Computed values

* bare C54-TiSi2(001), Mo atom (in Cl3Mo; bonded to 3 Cl, and to 2 Si and 2 Ti of the surface) of reacted MoCl5 (split into Cl3Mo (on Si and Ti) and 2 × Cl (on Ti)), coverage 0.64 per nm²: r2SCAN ΔSCF on r2SCAN+rVV10 geometries (remark: its lab check passed, but had no case like this; the thin slab distorts; the surface is metastable, as it has a lower form; may be in another magnetic state; its calibration, in a metal, may not carry over; other products may be lower; about the mean of a spin-split line; less sure for a transition metal in a compound) Mo 3d5/2 core-level binding energy (CLBE, Fermi-level reference, aligned to one measured peak) 227.57 eV